We ran PBEsol on In6AgZnAu4Y4Ca2 (space group Imm2, no. 44) and found that its formation energy is -0.69 eV per atom. We ran HSE06 on Ag4SbBi (space group F-43m, no. 216) and found that its formation energy is 0.10 eV per atom.